DFT results

Li3Na5O4 (No. 215) was studied in DFT (LDA) (remark: doubtful: the cell and its end members may not have kept one structure), where its energy of mixing from Li2O and Na2O in the Fm-3m structure equals 114.9 meV/atom.